DFT results

Q: What does RPBE give for monoclinic K2Si2O5 (Cc) (remark: it relaxed far from the starting structure)?
A: The a-axis lattice constant is 17.090 angstrom, the unit-cell edge length b is 11.602 angstrom, the lattice parameter c is 10.288 angstrom and the β is 116.61 degrees.

Q: What does SCAN give for beta-AuTi3 (Pm-3n)?
A: The a-axis lattice constant is 5.052 angstrom.
Experimentally, it has a = 5.095 Å (A15).